Simulation summary

Formula  Symmetry  System  Functional  Remark  Isotropic hyperfine interaction with the ²⁹Si nucleus [MHz]  b(²⁹Si) (A∥ = a + 2b) [MHz]
diamond cubic Si  Fd-3m, #227  substitutional Ag, charge -2, spin 1/2, about C1 symmetry, nucleus: Si with 3 Si at 2.31 to 2.36 Å and 1 Ag at 2.40 Å, 3.79 Å from the atom with the most spin  DD-PBE0 on HSE06 geometries  the isotropic part lacks core polarization  -85.1  -15.4
4H-SiC  P63mc  B on C's site next to B on C's site, 4H polytype, charge -1, spin 1/2, on the quasi-cubic site of C and the quasi-cubic site of C, about Cs symmetry, nucleus: Si with 4 C at 1.88 to 1.89 Å, 4.78 Å from the atom with the most spin, mean of 2 alike  DFT-HSE06  the isotropic part lacks core polarization  -5.43  -1.58